{"formula": "LaZnIn", "sg": "P63mc, #186", "case": "Mg incorporated on the Zn sublattice, 1 out of 8", "xc": "GGA-PBEsol", "substitution energy [eV]": 0.38}
{"formula": "D019 WIr3", "case": "Cu incorporated on the W sublattice, 1 out of 6", "xc": "r²SCAN", "substitution energy [eV]": 1.43}
{"formula": "WMn2Si", "sg": "P4/mmm, #123", "case": "As incorporated on the Si sublattice, 1 out of 8", "xc": "PET-OMat-S (machine-learned potential)", "substitution energy [eV]": 1.49}
{"formula": "CaV2O5", "sg": "Pmmn, #59", "case": "Fe incorporated on the vanadium sublattice, 1 out of 8", "xc": "r²SCAN", "remark": "not the ground state", "substitution energy [eV]": 3.36}